Computed values

Q: What does PBE0-D3(BJ)/SMD//B3LYP-D4 give for aqueous Hf-O scission with HCl as the etching species (Hf(OH)F₂-OHf(OH)₃ cluster for HfO₂) (via initial addition of the incoming ligand to the metal, 1 M etchant as a preformed complex, 3 added explicit waters) (remark: this method missed its lab check; the metal has fewer neighbors than in many solids, so may react far more easily than its film; the metal may hold too few waters; ωB97M-V's barriers on metals are below measured ones; forms with a further bridge, which can be much lower, were left out)?
A: The ΔG‡ at 25 °C (maximum rise in G from the reactants or any prior minimum) is 61.1 kJ/mol and the log10 of the pseudo-first-order Eyring rate constant per bond in s⁻¹ at 25 °C and 1 mol/L preassociated etchant is 2.1.

Task: estimate the r²SCAN result for Hf₀.₇₅Zr₀.₂₅O₂:Mg (Pca2₁, 3.12% cation-site substitution, 1.56% of O sites vacant for charge balance) (zero pressure, one Hf₂₃Zr₈MgO₆₃ SQS) (remark: not checked against measurements).
Answer: a-axis lattice constant 5.248 angstrom, b lattice parameter 5.038 angstrom and c-axis lattice constant 5.079 angstrom

Task: estimate the PBEsol on HSE06 geometries result for La on Al's site next to Zr on Al's site in α-Al2O3 (space group R-3c) (charge -1, spin 1, about C1 symmetry, nucleus: La with 8 O at 2.16 to 3.06 Å, part of the defect, 2.79 Å from the atom with the most spin) (remark: hardly checked against measurements for such a metal; the orbital term is left out, and may be large; the isotropic part lacks core polarization).
Answer: isotropic part of the ¹³⁹La hyperfine tensor 60.0 MHz and anisotropic ¹³⁹La hyperfine coupling constant b (A∥ = a + 2b) 14.3 MHz

Task: estimate the PBEsol on HSE06 geometries result for a Ca_Al-Ge_Al pair in AlN (charge +1, spin 1/2, about C1 symmetry, nucleus: Al with 4 N at 1.86 to 1.94 Å, 1.94 Å from the atom with the most spin) (remark: the isotropic part lacks core polarization).
Answer: ²⁷Al isotropic hyperfine coupling constant -15.5 MHz and ²⁷Al dipolar hyperfine coupling b (A∥ = a_iso + 2b) 0.67 MHz

Q: What does PBEsol on HSE06 geometries give for Mo on Ga's site in β-Ga2O3 (space group C2/m) (charge 0, spin 3/2, on the Ga site with 6 O at a mean 2.00 Å, about Cs symmetry, nucleus: O with 2 Ga at 1.82 Å and 1 Mo at 2.06 Å, 2.06 Å from the atom with the most spin)?
A: The ¹⁷O hyperfine coupling (Axx + Ayy + Azz)/3 is 1.43 MHz, the A_dip(¹⁷O) (A∥ = A_iso + 2A_dip) is -1.92 MHz, the ¹⁷O quadrupolar coupling constant CQ is 5.80 MHz and the local spin population from Voronoi analysis is 0.102 electrons.

Task: estimate the r2SCAN with half a core hole result for an O atom (of a hydroxyl; neighbours Ga at 1.85 Å (which has 4 O), In at 2.11 Å (5 O); H at 1.020 Å; 1.02 Å from the defect) at interstitial H (charge +1; as a hydroxyl; nearest metals In at 2.4 Å, Ga at 2.5 Å, Ga at 2.6 Å, Ga at 2.8 Å and Ga at 3.0 Å) in amorphous In-Ga-Zn oxide (In:Ga:Zn = 1:4:1) (remark: such values missed their lab check; a learned potential made the glass).
Answer: defect-induced shift of the same atom's O K-edge onset 2.22 eV and shift of the intensity-weighted mean energy of the O K-edge absorption vs. the same atom with the defect absent 1.99 eV

Q: What does RPBE on r2SCAN geometries give for vacancy-mediated migration of Ir in CoSi₂ (space group Fm3̄m) (substitutional on the Co site, paired with V_Co) (remark: not checked against measurements)?
A: The vacancy–solute binding energy, positive for attraction is 0.01 eV.

Task: estimate the rev-vdW-DF2 result for the band of the bend of OH bonded to Si (mixed with the Si-O stretch of OH bonded to Si; the 2nd highest in wavenumber of 3 such; one mode per cell) at the reacting site before the step Sn-O-H* + HfCl4 → Sn-O-HfCl3* + HCl (earlier: SnCl4 binds at O-H and loses Cl as HCl, then H2O replaces the grafted group's Cl with OH, releasing HCl (three times)) on (101) surface of α-cristobalite SiO₂ with 4.9 Q³ silanols/nm² (cell covering 1.6 square nanometres) (remark: not checked against measurements).
Answer: IR intensity per cell with the field normal to the surface 6.1 km/mol

Q: What does r2SCAN+rVV10 give for a freestanding Hf₀.₅Zr₀.₅O₂ membrane with (100) faces and 8 cation layers, derived from the tetragonal P42/nmc polymorph (indices in the a, b, c = 3.6, 3.6, 5.2 Å setting, Hf/Zr alternating plane by plane, after adsorption of 5 H₂O per side per 37 Å² cell) (remark: not checked against measurements; it may have no barrier to the lower form; only metastable)?
A: The mean metal–ligand bond length of surface OH species attached to 3 metal centres is 2.27 angstrom, the average net charge from Bader analysis of surface OH attached to 3 metal centers is -0.69 e, the average Bader charge of surface H₂O not bonded to any cation is -0.01 e, the mean metal–ligand bond length of surface H₂O species attached to 1 metal centre is 2.35 angstrom and the average Bader charge per surface H₂O with 1 cation neighbor is -0.02 e.

Task: estimate the RPBE//rev-vdW-DF2 result for the reaction Ni(CH2CHCH2)(Cp)* → Ni(cyclo[CCHCHCHCH])(CH2CHCH2)* + H* on Si-terminated NiSi2(111) precovered with 2.6 N(CH3)2 per nm² (1.15 nm² of surface per periodic cell) (remark: the reactant is unbound in this method, so this means little).
Answer: reaction barrier measured from the adsorbed reactant 1.39 eV

Q: What does r²SCAN give for cleavage through a sheet of Au on Ru sites in the (0001) plane of Ru (space group P63/mmc) (3.95 Au per nm² or 1 per 4 primitive cells of the plane, neutral cell, cut between atomic planes 2.13 Å apart)?
A: The cleavage stress σ at an opening of 0.25 Å (unrelaxed) is 28.3 GPa, the cleavage stress σ at an opening of 0.45 Å (unrelaxed) is 33.7 GPa, the cleavage stress σ at an opening of 0.51 Å (unrelaxed) is 34.0 GPa, the cleavage stress σ at an opening of 0.65 Å (unrelaxed) is 33.1 GPa, the cleavage stress σ at an opening of 0.9 Å (unrelaxed) is 28.6 GPa and the cleavage stress σ at an opening of 1.4 Å (unrelaxed) is 17.4 GPa.

Task: estimate the PW6B95-D3(BJ)//ωB97X-D3(BJ) result for the reactant complex of the gas-phase oxidative addition NbCp(CO)3 + CH3CH2I → Nb(C2H5)CpI(CO)3 (in the singlet electronic state) (remark: not checked against measurements).
Answer: enthalpy at 298 K with respect to the infinitely separated reactants -107.4 kJ/mol

Q: What does r2SCAN ΔSCF on r2SCAN+rVV10 geometries give for an O atom (in CO; bonded to C, and to W of the surface; one of 2 alike) of the adsorbed product of the step Co(C5H5)(CO)* → Co(C5H5)* + CO* (earlier: CoCp(CO)2 dissociates at its bond to CO) on bare W(110) (coverage 0.88 per nm²) (remark: not checked against measurements; the product may have lower forms)?
A: The EB(O 1s) plus adsorbate-free surface work function, minus EB of O bonded to C in gaseous CoCp(CO)2 is -3.09 eV, the initial-state part of the O 1s shift (relative to O bonded to C in gaseous CoCp(CO)2, after adding the adsorbate-free surface's work function) is 0.20 eV and the final-state (screening) part of the O 1s shift (relative to O bonded to C in gaseous CoCp(CO)2, after adding the adsorbate-free surface's work function) is -3.29 eV.

Q: What does rev-vdW-DF2 give for the reaction MoO2(acac)2* + O* → MoO2(acac)* + CH3C(O)2CHC(CH3)O* on Mo(321) precovered with 7.8 O per nm² (1.67 nm² cell, acac: acetylacetonate) (remark: this method missed its lab check on clean surfaces' barriers; the layer rearranges into a higher form than its reference, and a lower one may exist; only an estimate, as no saddle converged)?
A: The Ea relative to separately adsorbed reactants is 2.70 eV.

Q: What does r2SCAN+rVV10//rev-vdW-DF2 give for the reaction Rh(CH2CHCH2)(CO)2* → Rh(CO)2* + CH2CHCH2* on Si-terminated MnP-type RhSi(011) (axes b < a < c) precovered with 7.6 Cl per nm² (1.58 nm² of surface per periodic cell) (remark: the same calculation in rev-vdW-DF2 missed its lab check on clean surfaces' barriers; the barrier may be too high, as the path starts above the reactants' lowest state; the layer rearranges into a higher form than its reference, and a lower one may exist)?
A: The apparent activation energy relative to the gas-phase reactant is -0.76 eV and the ΔEa,app (covered − clean), with gas-phase reference states is 2.24 eV.

Task: estimate the DD-RSH-CAM result for Fe_Y in C-type Y₂O₃ (8a site, CN = 6 (O), d_avg = 2.28 Å) (remark: a charge may not be stable; the carriers may be the host's own; a further charge may be stable; this method missed its lab check).
Answer: lowest stable net charge -2 e

Q: What does RPBE//rev-vdW-DF2 give for the reaction Al(iPr-amd)(CH3)* → Al(CH3)* + iPr-amd* on Al-terminated NiAl(100) (iPr-amd: N,N'-diisopropylacetamidinate) (remark: this method puts whole depositions too far uphill)?
A: The reaction energy relative to isolated adsorbed species, without coadsorbate interactions is -1.18 eV.

Q: What does rev-vdW-DF2//r2SCAN+rVV10 give for the etch step F(g) → F (on the site's own Si), with the surface's Ge-Si (the named bond) parted (the first reaction of F• near the Si-Ge back bond of (*Ge)2(*SiF)SiF; Ge in place of two of the site's Si neighbours) on Si(100)-(2×1), with one F on each dimer atom (1.18 nm² cell) (remark: r2SCAN+rVV10 missed its lab check on barriers; a barrierless path may exist; a lower path may exist; another bond may react more easily; its electronic state is in doubt; semilocal DFT tends to lower or remove radicals' barriers; the etchant has already bound at the start; the path was followed in a higher electronic state; the saddle covers only part of the step; the saddle may be that of another motion)?
A: The reverse barrier is 1.24 eV.

Task: estimate the r2SCAN molecular dynamics result for a primary N recoil in BN (hexagonal BN structure, atom with 3 B neighbours, 192 atoms at 0 K, lattice from r2SCAN+rVV10, recoil direction [-0.1 -0.52 0.62 1] (77° from a bond), passing 1.2 Å from the B atom 3.0 Å along the path, one run with a 24.8 eV recoil).
Answer: PKA displacement magnitude Δr(t = 25.64 fs) 2.74 angstrom, PKA displacement magnitude Δr(t = 38.74 fs) 2.82 angstrom, PKA displacement magnitude Δr(t = 58.81 fs) 3.04 angstrom, PKA displacement magnitude Δr(t = 88.11 fs) 2.80 angstrom and PKA displacement magnitude Δr(t = 130.6 fs) 2.71 angstrom

Task: estimate the r²SCAN result for an O atom (bonded to 2 Ga and 1 Zn; 3.59 Å from the defect) at interstitial H (charge -1; as a hydroxyl; nearest metals Ga at 2.4 Å, Ga at 2.6 Å, Ga at 2.8 Å, Ga at 2.9 Å and Ga at 3.1 Å) in non-crystalline Ga-Zn oxide of metal composition Ga:Zn = 2:1 (remark: not checked against measurements; a learned potential made the glass; metals trap two of the electrons; without the cell's charged background, about 0.2 eV higher per unit of positive charge; with the core hole its sign may differ).
Answer: ΔEB(O 1s, initial state) with respect to the pristine-film O average 0.76 eV and initial-state O 1s core-level binding energy shift relative to the same atom in the defect-free structure -0.03 eV

Q: What does PBEsol on HSE06 geometries give for Mg on Hf's site next to interstitial Cu in monoclinic HfO2 (space group P21/c) (charge 0, spin 1/2, about C1 symmetry, nucleus: Cu with 4 O at 1.90 to 1.95 Å, 1 Mg at 2.46 Å and 1 Hf at 2.65 Å, part of the defect and with the most spin) (remark: transition-metal guests' couplings missed their lab check; the orbital term is left out, and may be large)?
A: The anisotropic part (A∥ − A_iso)/2 of the ⁶³Cu hyperfine interaction is -209 MHz.

Q: What does rev-vdW-DF2 give for the reaction 19/16 Mo5Si3(s) + MoCl5(g) → 37/16 Mo3Si(s) + 5/4 SiCl4(g) (remark: this method missed its lab check, putting depositions too far uphill)?
A: The ΔE_rxn (electronic) is -2.27 eV, the ΔG at 200 °C with each gas at 1 bar is -2.26 eV, the ΔG at 300 °C with each gas at 1 bar is -2.26 eV and the ΔG at 400 °C with each gas at 1 bar is -2.26 eV.

Q: What does r2SCAN molecular dynamics give for one impact of a neutral 25 eV H atom on one-layer-thick 2D WSe₂ (normal incidence (polar angle 0°), impact parameter 0.1 Å to the highest W atom and 1.84 Å and 1.87 Å to two top-layer Se atoms, slab temperature 0 K, depths below the host's topmost atom, negative above) (remark: one trajectory, not a mean)?
A: The distance from the impinging particle to its closest neighbor after 0.1 fs of simulation time is 3.15 angstrom, the distance from the impinging particle to its closest neighbor after 1 fs of simulation time is 2.67 angstrom, the distance from the impinging particle to its closest neighbor after 1.9 fs of simulation time is 2.25 angstrom, the distance from the impinging particle to its closest neighbor after 2.9 fs of simulation time is 1.96 angstrom, the distance from the impinging particle to its closest neighbor after 3.8 fs of simulation time is 1.71 angstrom and the distance from the impinging particle to its closest neighbor after 4.7 fs of simulation time is 1.09 angstrom.

Task: estimate the r2SCAN with HSE06 band edges result for P_Al in ordered AlSb₀.₁₂₅As₀.₈₇₅ (space group F4̄3m) (ordered alloy, 16e Wyckoff site, As3Sb1 coordination, average bond length 2.49 Å, chemical potentials of the pure elements) (remark: not checked against measurements).
Answer: defect formation energy E^f for a mid-gap Fermi level 2.52 eV and favoured charge state with the Fermi energy at the middle of the band gap 1 e

Task: estimate the HSE06 result for N_S in cubic ZnS (remark: not converged with the cell's size; a lower state may be missing; not checked against measurements).
Answer: zero-phonon transition energy for electron capture by the q = 0 defect 3.10 eV, reorganization energy for electron capture by the q = 0 defect 0.50 eV, mean phonon energy ħω for electron capture at q = 0 35 meV, lower-bound estimate of the Huang–Rhys parameter S for electron trapping in charge state 0 14.2, classical barrier for electron capture by multiphonon emission at a center of charge 0 3.41 eV and PL band maximum ħω_max for radiative capture of a CBM electron in charge state 0 2.60 eV

Q: What does PBEsol ΔSCF on HSE06 geometries give for an O atom (bonded to 3 Al at 1.76 to 1.80 Å; 1.9 Å into the amorphous Al2O3 from the interface) in a stack of amorphous Al₂O₃/amorphous InGaZn₄O₇ heterostructure (remark: atoms' shifts narrowly missed their lab check; one small model of the interface)?
A: The O 1s CLS vs. mean BE inside a-Al₂O₃ is 0.77 eV, the initial-state O 1s CLS (vs. a-Al₂O₃ interior average) is 0.60 eV and the final-state (relaxation) component of the O 1s chemical shift referenced to the mean peak position inside the amorphous Al₂O₃ is 0.17 eV.

Task: estimate the HSE06 ΔSCF on r2SCAN geometries result for a Ga atom (neighbours O at 1.79, 1.82 and 1.86 Å; H at 1.68 Å; nearest metal Zn at 3.17 Å; 1.68 Å from the defect) at an O vacancy holding one H (charge +1; as H on metal; the missing O was bonded to 1 Ga and 2 Zn; nearest metals Ga at 1.8 Å, Zn at 1.9 Å, Zn at 2.4 Å, Zn at 3.3 Å and Zn at 3.4 Å) in non-crystalline Ga-Zn oxide of metal composition Ga:Zn = 1:2 (remark: not checked against measurements; a learned potential made the glass; without the cell's charged background, about 0.2 eV higher per unit of positive charge).
Answer: Ga 2p core-level shift (CLS) from the mean Ga binding energy in the pristine film -0.12 eV

Task: estimate the r2SCAN+rVV10//rev-vdW-DF2 result for the reaction SiH3CH3* → CH3* + SiH3* on Ni-terminated δ-Ni2Si(100) (axes b < a < c) precovered with 2.9 CH2CHCH2 per nm² (1.05 nm² of surface per periodic cell) (remark: not checked against measurements; the layer rearranges into a higher form than its reference, and a lower one may exist).
Answer: reaction energy relative to isolated adsorbed species, without coadsorbate interactions 0.28 eV

Task: estimate the DD-r2SCAN result for an As_N-B_Ga pair in GaN (total magnetization (μB): 1 for q = +1, 0 for q = 0) (remark: such values missed their lab check).
Answer: Franck–Condon energy EFC in final charge state +1, from the ground-state geometry of initial charge state 0 0.57 eV, Huang–Rhys factor S for relaxation in charge state +1 from the geometry of charge state 0 11, energy of the effective phonon mode at charge +1, 1D configuration coordinate for the +1/0 transition 45 meV, Franck–Condon energy EFC in final charge state 0, from the ground-state geometry of initial charge state +1 0.77 eV, Huang–Rhys factor S for relaxation in charge state 0 from the geometry of charge state +1 12 and energy of the effective phonon mode at charge 0, 1D configuration coordinate for the +1/0 transition 59 meV

Task: estimate the HSE06 ΔSCF on r2SCAN geometries result for an Al_Zr-Al_Zr pair in monoclinic ZrO₂ (space group P2₁/c) (charge -2, atom: Al with 5 O at 1.85 to 2.00 Å, part of the defect) (remark: such values missed their lab check, which had only other elements).
Answer: Al 2p core-level binding energy shift relative to substitutional Al on the Zr site in charge state -1 -0.26 eV

Task: estimate the r²SCAN result for an O atom (bonded to 4 In; to 3 In without the defect; 3.01 Å from the defect) at interstitial H (charge -1; as H on metal; nearest metals In at 1.8 Å, In at 1.9 Å, In at 2.8 Å, Ga at 3.1 Å and In at 3.5 Å) in amorphous In-Ga-Zn-O (In:Ga:Zn = 5:1:6) (remark: such values missed their lab check; a learned potential made the glass; usually not the lowest form at this charge; includes a lasting rearrangement of the glass).
Answer: ¹⁷O quadrupole coupling C_Q (eQV_zz/h) -2.88 MHz and electric-field-gradient (EFG) asymmetry η 0.83

Q: What does ωB97X-D3(BJ) give for the reactant complex of the gas-phase oxidative addition RhCl3 + HF → RhHCl3F (singlet)?
A: The F–H distance (bond broken in the reaction) is 0.95 angstrom, the bond order (Mayer) of the F–H bond broken on going from reactants to products is 0.88, the Rh-F bond distance (bond that forms during the reaction) is 2.27 angstrom, the Mayer bond order of the Rh–F bond formed in the reaction is 0.22, the Rh-H bond distance (bond that forms during the reaction) is 2.52 angstrom and the Mayer bond order of the Rh–H bond formed in the reaction is 0.00.